DFT results

reduced-density amorphous InGaZnO4 (ρ = 5.53 g cm⁻³), Ga atom (bonded to 5 O; 2.61 Å from the defect) at interstitial H (charge +1; as a hydroxyl; nearest metals Zn at 2.4 Å, Ga at 2.6 Å, Ga at 2.6 Å, In at 3.1 Å and Zn at 3.2 Å) | HSE06 on r2SCAN geometries (remark: such values missed their lab check; a learned potential made the glass) | C_Q (e²qQ/h) of ⁷¹Ga: 17.7 MHz